Calculated properties

Within LAK on r2SCAN geometries, an O atom (bonded to 2 Ga and 2 Zn; 2.81 Å from the defect) at an O vacancy holding one H (charge -1; as H on metal; the missing O was bonded to 2 Ga and 1 Zn; nearest metals Ga at 1.9 Å, Zn at 2.1 Å, Ga at 2.7 Å, Ga at 3.1 Å and Zn at 3.4 Å) in a-InGaZnO4 (remark: such values missed their lab check; a learned potential made the glass; it may ionize in a larger cell; metals trap two of the electrons, and in HSE06 such forms are almost never as stable as charge +1) is found to have a C_Q (e²qQ/h) of ¹⁷O of 2.80 MHz.